Computed values

DLPNO-CCSD(T)/CBS//B3LYP-D4 plus ωB97M-V/SMD solvation predicts that the aqueous-phase reaction between H₂O and Al(OH)₂(PH₂)(H₂O) forming PH₃ and Al(OH)₃(H₂O) (1 molar in pure water, molecules treated as undissociated, explicit solvent omitted) (remark: checked against only a few measurements) has a ΔG_rxn at 25 °C of -93.1 kJ mol⁻¹.

ωB97M-V/SMD//B3LYP-D4 gives the aqueous reaction H₂O₂ + Si(OH)₃(Si(SiH₃)₃) → H₂O + Si(OH)₃(OSi(SiH₃)₃) (1 molar in pure water, molecules treated as undissociated, explicit solvent omitted) (remark: checked against only a few measurements) a ΔG_rxn at 25 °C of -507.3 kJ mol⁻¹ and a reaction energy (electronic, no ZPE or thermal corrections) of -523.3 kJ mol⁻¹.